First-principles data

DFT (PBEsol) gives SbAuNiSn in P3m1 a volume of 19.5 Å³ per atom.
r2SCAN+D3(BJ) gives Te<sub>2</sub>Se in P6<sub>3</sub>mc (at 3 GPa) a lattice constant a of 3.997 Å, a lattice constant c of 12.15 Å, a density of 6.604 g/cm³, a mean distance to the nearest neighbour of 2.880 Å, a shortest distance from Se to its first shell of neighbours of 2.830 Å and a longest distance from Se to its first shell of neighbours of 2.830 Å.
DFT-LDA gives RbAsS2 in Cc (+2% biaxial strain in the (010) plane) a volume of 29.9 Å³ per atom.
DFT-LDA gives CsRbK2Se2 in P4mm a mean electronic relative permittivity of 3.906, a long-wavelength refractive index (mean over directions) of 1.976, a birefringence (extraordinary less ordinary index) of 0.037 and a lowest optical phonon at the zone centre (negative if imaginary) of 48.06 cm⁻¹.
HSE06 hybrid DFT gives Ir<sub>2</sub>RbAs<sub>2</sub> in I4/mmm a theoretical band gap of 0.00 eV.
HSE06 hybrid DFT predicts that MgSr<sub>2</sub>Se<sub>3</sub> in Immm has a theoretical smallest direct gap of 3.019 eV and a median energy of the optical transitions of 6.784 eV.
r2SCAN meta-GGA predicts that Cs<sub>2</sub>H<sub>2</sub>SSe in Pm (on the lattice of Rb2H2SSe) (remark: without LO-TO splitting) has a highest zone-center phonon frequency of 2665 cm⁻¹.
HSE12s gives Sn<sub>2</sub>ZrHf<sub>3</sub> in P-4m2 (-1.5% biaxial strain in the (001) plane) a theoretical band gap of 0.00 eV.
PBE0-1/3 gives sulfur trioxide in P2<sub>1</sub>/c (+3% biaxial strain in the (010) plane, other dimensions held) a theoretical band gap of 9.25 eV.
r2SCAN meta-GGA gives NaTlI2 in R3m a mean electron effective mass of 0.62 electron masses.
HSE06 hybrid DFT predicts that Sr<sub>3</sub>GeO in Imma (on the lattice of Ba3GeO) has a theoretical smallest direct gap of 0.470 eV.
mTASK gives Sr6SbAs2Br3 in C2/m a hole mass (harmonic mean over directions) of 0.967 m_e.